Crystal & Symmetry & Method & Remark & Energy relative to the composition-weighted average of SnGe$_2$C and SnGe$_2$Si in their Pmm2 forms [meV per atom] \\
\hline
Sn$_2$Ge$_4$SiC & Fmm2 & SevenNet-l3i5 (machine-learned potential) & doubtful: the cell and its end members may not have kept one structure & 62.63 \\